Simulation summary

Calculations on Tl4SeS in R-3m with r2SCAN yield a ΔEf of -0.44 eV per atom.
Calculations on Hf₄Pd in I4/mmm, no. 139 with PBEsol yield a ΔEf of -0.28 eV per atom.
With PBEsol, we obtain for Sc₆HfGeN in F-43m, no. 216 a ΔEf of -0.58 eV per atom.
Calculations on Pt₂NiRu₃ in R3m, no. 160 with PET-OMat-S (machine-learned potential) yield a ΔEf of 0.56 eV per atom.
With AM05, we obtain for Rb2NaCoH6 in P-3m1 a ΔEf of -0.28 eV per atom.
Calculations on Pd4AuCuSn4 in Pm with BEEF-vdW yield a ΔEf of -0.32 eV per atom.
Calculations on Pb₂Ca₂Sb₂Se in I4/mmm, no. 139 with HSE06 yield a ΔEf of -0.60 eV per atom.
With optB88-vdW, we obtain for NbV2Pb6 in C222 (remark: doubtful: it includes the strain energy of another functional's geometry) a ΔEf of 0.49 eV per atom.
With PET-OMat-S (machine-learned potential), we obtain for Y₂CoIn₈ in P4/mmm, no. 123 a ΔEf of -0.32 eV per atom.
Calculations on Y₄SeS₂ in R-3m, no. 166 with MACE-MPA-0 (machine-learned potential) yield a ΔEf of -1.65 eV per atom.
With MACE-MPA-0 (machine-learned potential), we obtain for CaMgCu₂P₂ in P-3m1, no. 164 a ΔEf of -0.64 eV per atom.
Calculations on CO₂ in P4₂/mnm, no. 136 (initial space group P42/mnm) with SCAN+rVV10 yield a ΔEf of -1.36 eV per atom.
With MS0, we obtain for Ba₂IrPtO₆ in Fm-3m, no. 225 a ΔEf of -1.50 eV per atom.
Calculations on CdMnSi in P4/nmm, no. 129 with r2SCAN (remark: not the ground state) yield a ΔEf of -0.01 eV per atom.
With SevenNet-l3i5 (machine-learned potential), we obtain for NbTiCo₁₀ in R-3, no. 148 a ΔEf of -0.09 eV per atom.
With PET-OMat-S (machine-learned potential), we obtain for Hf3NbCN3 in Amm2 a ΔEf of -1.46 eV per atom.
Calculations on PdAs₂F₁₂ in P-1, no. 2 with vdW-DF-cx (remark: doubtful: it includes the strain energy of another functional's geometry) yield a ΔEf of -1.96 eV per atom.
With r2SCAN, we obtain for ScLaAl₂O₆ in P-3m1, no. 164 a ΔEf of -3.42 eV per atom.
With PBEsol, we obtain for InMnI₃ in C2/m, no. 12 (remark: doubtful: it includes the strain energy of another functional's geometry) a ΔEf of -0.50 eV per atom.
With LAK, we obtain for HfAlNbN₃ in P-3m1, no. 164 (ordered P-3m1 structure with 33% unlike-atom pairs) (remark: doubtful: it includes the strain energy of another functional's geometry) a ΔEf of -1.30 eV per atom.
Calculations on Zr₈Nb in I4/mmm, no. 139 with MACE-MPA-0 (machine-learned potential) yield a ΔEf of 0.08 eV per atom.
Calculations on ZnIn₅ in Cmmm, no. 65 with PBEsol+D3(BJ) (remark: doubtful: it includes the strain energy of another functional's geometry) yield a ΔEf of 0.09 eV per atom.
With PBEsol, we obtain for InGaAl₅Sb₇ in R3m, no. 160 a ΔEf of -0.10 eV per atom.
Calculations on Zr₄S₆SeTe in P3m1, no. 156 with HSE06 (remark: doubtful: it includes the strain energy of another functional's geometry) yield a ΔEf of -1.61 eV per atom.